intermediate of the gas-phase ligand exchange Ir(EtCp)(CO)2 + AlCl3 → IrCl(CO)2 + Al(EtCp)Cl2, spin multiplicity 1, containing both the breaking and the forming bonds by PBE0-D3(BJ)//ωB97X-D3(BJ) (remark: not checked against measurements) => enthalpy at 298 K relative to the separated reactants -26.8 kJ/mol
product complex for the gas-phase protonolysis reaction RhCl3 + HBr → RhBrCl2 + HCl, singlet state by PW6B95-D3(BJ)//ωB97X-D3(BJ) (remark: not checked against measurements; a ground state's spin is unsure) => enthalpy at 298 K relative to the separated reactants -72.3 kJ/mol
intermediate of the gas-phase protolysis Ru(C2H5)Cp(CO)2 + H2O2 → Ru(OOH)Cp(CO)2 + C2H6, singlet, in which the incoming O or N is bound to a CO's carbon by r2SCAN-D4//ωB97X-D3(BJ) (remark: not checked against measurements) => enthalpy at 298 K relative to the separated reactants 16.6 kJ/mol
the product complex of the gas-phase ligand exchange HfCl4 + Ga(CH3)3 → Hf(CH3)Cl3 + Ga(CH3)2Cl, singlet by PBE0-D3(BJ)//ωB97X-D3(BJ) (remark: not checked against measurements) => enthalpy at 298 K relative to the separated reactants -49.1 kJ/mol